Computed values

Q: What does PBEsol give for Be2Zn2STe3 (R3m) (+2.25% shear strain between [11-20] and [0001])?
A: The E_strain is 1.035 meV/atom and the shearing stress (τ) is 0.646 GPa.

Q: What does r2SCAN give for HfTiNi₂Si₂ (Amm2, #38) (+3% biaxial strain in the (001) plane)?
A: The E_strain is 15.72 meV/atom and the average in-plane normal stress (+ tensile, − compressive) is 5.673 GPa.

Q: What does SOGGA give for PbSnSeTe (Pmm2) (+2.4% biaxial strain in the (001) plane)?
A: The E_strain is 9.131 meV/atom and the average in-plane normal stress (+ tensile, − compressive) is 2.080 GPa.

Task: estimate the PET-OMAD-S (machine-learned potential) result for tetragonal scheelite bismuth vanadium tetraoxide (-2% uniaxial strain along [001]).
Answer: E_strain 2.009 meV/atom and uniaxial tensile stress (negative in compression) -2.545 GPa

Task: estimate the HSE06 result for Cd₂InVAs₄ (I4̄, #82) (+1.5% biaxial strain in the (001) plane, other dimensions held).
Answer: E_strain 4.733 meV/atom and average in-plane normal stress (+ tensile, − compressive) 1.855 GPa

Q: What does PBEsol give for Hg₃ZnSTe₃ (R3m, #160) (+1.8% shear strain between [11-20] and [0001])?
A: The E_strain is 0.289 meV/atom and the shearing stress (τ) is 0.174 GPa.

Q: What does PBEsol give for Pb4Cd2Te5Se (C2/m) (-2% biaxial strain in the (001) plane)?
A: The E_strain is 4.732 meV/atom and the average in-plane normal stress (+ tensile, − compressive) is -1.265 GPa.

Q: What does PET-OMAD-S (machine-learned potential) give for GeSi2O6 (C222) (+1.6% biaxial strain in the (001) plane, other dimensions held)?
A: The E_strain is 5.568 meV/atom and the average in-plane normal stress (+ tensile, − compressive) is 3.726 GPa.

Q: What does PBEsol give for atokite (Pd₃Sn) (+3% biaxial strain in the (111) plane)?
A: The E_strain is 23.59 meV/atom and the average in-plane normal stress (+ tensile, − compressive) is 7.392 GPa.

Q: What does CHGNet 0.3.0 (machine-learned potential) give for ZnInPO (Pmc2₁, #26) (-0.75% uniaxial strain along [100]) (remark: doubtful: it relaxed to a cell whose proportions differ from the given one's by over 8%)?
A: The E_strain is 0.143 meV/atom and the uniaxial tensile stress (negative in compression) is -0.248 GPa.

Q: What does EAM (force field) give for Fe₃Pd₃Pt₂Ni₂ (Pm, #6) (+3.6% shear strain between [100] and [010])?
A: The E_strain is 4.001 meV/atom and the shearing stress (τ) is 2.768 GPa.

Q: What does PET-OMat-S (machine-learned potential) give for tetragonal YC2 (I4/mmm) (-2% uniaxial strain along [110])?
A: The E_strain is 3.442 meV/atom and the uniaxial tensile stress (negative in compression) is -4.097 GPa.

Q: What does GFN1-xTB (tight binding) give for In2AlP2As (P3m1) (+1.6% biaxial strain in the (0001) plane)?
A: The E_strain is 4.281 meV/atom and the average in-plane normal stress (+ tensile, − compressive) is 1.702 GPa.

Q: What does CHGNet 0.3.0 (machine-learned potential) give for RbZnAuTe₂ (Cmme, #67) (+2.4% biaxial strain in the (010) plane, other dimensions held)?
A: The E_strain is 3.358 meV/atom and the average in-plane normal stress (+ tensile, − compressive) is 0.586 GPa.

Task: estimate the MACE-MPA-0 (machine-learned potential) result for Y₁₂AlSn₃ (P4/mmm, #123) (+2.25% shear strain between [110] and [001]).
Answer: E_strain 1.720 meV/atom and shearing stress (τ) 0.860 GPa

Task: estimate the MEAM (force field) result for PtCu₃ (Pmm2, #25) (-2% uniaxial strain along [010]) (remark: doubtful: it relaxed to a cell whose proportions differ from the given one's by over 8%).
Answer: E_strain 2.766 meV/atom and uniaxial tensile stress (negative in compression) -3.438 GPa

Q: What does MACE-MPA-0 (machine-learned potential) give for La₈P₄Se₂S (C2/m, #12) (-2.4% uniaxial strain along [010], other dimensions held)?
A: The E_strain is 7.961 meV/atom and the uniaxial tensile stress (negative in compression) is -3.815 GPa.

Q: What does rVV10 give for germanium disulphide (GeS₂) (P4₂/nmc, #137) (+3% uniaxial strain along [001])?
A: The E_strain is 1.412 meV/atom and the uniaxial tensile stress (negative in compression) is 0.746 GPa.

Task: estimate the r2SCAN result for SrB₂PbO₆ (R3̄, #148) (-1.5% biaxial strain in the (0001) plane).
Answer: E_strain 3.695 meV/atom and average in-plane normal stress (+ tensile, − compressive) -2.918 GPa

Task: estimate the rVV10 result for C₁₀H₁₀Cl₂CdN₆O₂ (P1̄, #2) (+1.2% biaxial strain in the (001) plane).
Answer: E_strain 0.294 meV/atom and average in-plane normal stress (+ tensile, − compressive) 0.378 GPa

Task: estimate the PET-MAD-S 1.6+D3(BJ) (machine-learned potential) result for In₄Ga₂Te₃Se₃ (P3m1, #156) (+1.2% biaxial strain in the (0001) plane).
Answer: E_strain 2.121 meV/atom and average in-plane normal stress (+ tensile, − compressive) 0.918 GPa

Task: estimate the LDA result for Ge₂TeSe (P4/mmm, #123) (+1% uniaxial strain along [110]).
Answer: E_strain 1.234 meV/atom and uniaxial tensile stress (negative in compression) 1.839 GPa

Q: What does MACE-MPA-0 (machine-learned potential) give for Cd₅Hg₃Se₆Te₂ (R3m, #160) (+0.75% uniaxial strain along [1-100])?
A: The E_strain is 0.212 meV/atom and the uniaxial tensile stress (negative in compression) is 0.283 GPa.

Q: What does r2SCAN give for Hf3ZrPd4Ge4 (Pm) (+1% biaxial strain in the (001) plane)?
A: The E_strain is 2.941 meV/atom and the average in-plane normal stress (+ tensile, − compressive) is 2.752 GPa.